DFT results

Compound & Symmetry & System & Functional & Result \\
\hline
TaNbAsP & Pmn2$_1$ & periodic 2/2 multilayer & PBE & average distance d$_{avg}$ from Ta to the 6 nearest atoms 2.588 Å \\
TaMoAs$_2$ & P2$_1$/m & - & PBE & average distance d$_{avg}$ from Ta to the 6 nearest atoms 2.674 Å \\
HfZrTaNbSe8 & P2/m & 1 + 1 superlattice & r2SCAN+D3(BJ) & average distance d$_{avg}$ from Ta to the 6 nearest atoms 2.605 Å; average distance d$_{avg}$ from Nb to the 6 nearest atoms 2.617 Å \\
Ta$_2$AsP & Cm & - & PBE & average distance d$_{avg}$ from Ta to the 6 nearest atoms 2.586 Å \\